DFT results

Within r²SCAN, an O atom (bonded to 1 Ga and 2 Zn; 2.35 Å from the defect) at an O vacancy holding two H (charge 0; as two H on metals; the missing O was bonded to 2 Ga and 2 Zn; nearest metals Zn at 1.7 Å, Ga at 2.0 Å, Ga at 2.2 Å, Zn at 2.4 Å and Zn at 3.5 Å) in amorphous gallium zinc oxide with an atomic Ga:Zn ratio of 2:1 (remark: not checked against measurements; a learned potential made the glass; with the core hole its sign may differ) is found to have an initial-state O 1s binding-energy shift (relative to its element's mean in the defect-free film) of -0.21 eV and an initial-state O 1s binding-energy shift (relative to the same atom without the defect) of 0.38 eV.

Within r²SCAN, interstitial H (charge +1) in amorphous Ga-Zn oxide (Ga:Zn = 5:1) (remark: not checked against measurements; a learned potential made the glass; without the cell's charged background, about 0.2 eV higher per unit of positive charge; with the core hole its sign may differ; some sites include a lasting rearrangement of the glass) is found to have an initial-state O 1s binding-energy shift (averaged over the O other than a hydroxyl's within 4 Å of the defect, relative to the same atoms without it, mean over 33 sites) of 0.12 eV, an initial-state O 1s binding-energy shift (averaged over the O other than a hydroxyl's within 4 Å of the defect, relative to the same atoms without it, lowest of 33 sites) of -0.13 eV and an initial-state O 1s binding-energy shift (averaged over the O other than a hydroxyl's within 4 Å of the defect, relative to the same atoms without it, highest of 33 sites) of 0.31 eV.

Within r²SCAN, an O atom (bonded to 2 Ga and 2 Zn; 2.93 Å from the defect) at interstitial H (charge +1; as a hydroxyl; nearest metals Zn at 2.5 Å, Ga at 2.5 Å, Ga at 2.6 Å, Zn at 2.6 Å and Ga at 2.7 Å) in amorphous In-Ga-Zn oxide (In:Ga:Zn = 1:4:1) (remark: not checked against measurements; a learned potential made the glass; without the cell's charged background, about 0.2 eV higher per unit of positive charge; with the core hole its sign may differ) is found to have an initial-state O 1s binding-energy shift (relative to its element's mean in the defect-free film) of -0.03 eV and an initial-state O 1s binding-energy shift (relative to the same atom without the defect) of -0.24 eV.

Within r²SCAN, an O atom (bonded to 1 Ga and 2 Zn; 3.12 Å from the defect) at an O vacancy (charge 0; the missing O was bonded to 3 Ga; nearest metals Ga at 1.5 Å, Ga at 1.9 Å, Ga at 2.1 Å, Zn at 3.2 Å and Zn at 3.6 Å) in amorphous gallium zinc oxide with an atomic Ga:Zn ratio of 1:1 (remark: not checked against measurements; a learned potential made the glass; includes a lasting rearrangement of the glass; with the core hole its sign may differ) is found to have an initial-state O 1s binding-energy shift (relative to its element's mean in the defect-free film) of -0.35 eV and an initial-state O 1s binding-energy shift (relative to the same atom without the defect) of -0.16 eV.